Calculations on the band of the symmetric N-H stretch of NH2 bonded to Si (2 modes per cell) at the reacting site after the step N-H* + HfCl4 → N-HfCl3* + HCl on α-cristobalite SiO2(101) with a surface NH2 density of 4.9 nm⁻² (slab model with a cell area of 1.6 nm²) with rev-vdW-DF2 (remark: such values missed their lab check in r2SCAN+rVV10; one of several forms of this termination; the product may have lower forms) yield a harmonic vibrational frequency (intensity-weighted average) of 3374 cm^-1.